Calculated properties

With r2SCAN, we obtain for Al4O5 (P-3) a calculated density of 3.73 g/cm3, an E_hull (compound itself excluded from the hull) of 85 meV per atom, a cohesive energy Ec of 6.15 eV per atom and a density of states at the Fermi level of 0.04 per eV per atom. With r2SCAN, we obtain for tetragonal MnCoAl2 (P4/mmm) a calculated density of 5.58 g/cm3, an E_hull (compound itself excluded from the hull) of 58 meV per atom, a cohesive energy Ec of 4.16 eV per atom and a density of states at the Fermi level of 0.34 per eV per atom.